PET-OMat-S (machine-learned potential) gives monoclinic Si7C in Pm, No. 6 (at 10 GPa) a V/N of 16.1 A^3/atom. hybrid DFT (HSE06) gives orthorhombic Lu2O3 in Cmcm, No. 63 a computed Eg (direct) of 4.385 eV and a median optical transition energy of 10.88 eV. Measurements on Lu2O3 (Ia-3) find a band gap of 5.5 eV. SOGGA predicts that monoclinic Mg2Ta2O7 in C2/m, No. 12 has a median optical transition energy of 8.389 eV. SCAN+rVV10 gives tetragonal TaCo3Si5 in I-4m2, No. 119 a D(E) averaged from about 0.2 eV below to about 0.2 eV above EF of 0.287 states/eV per atom.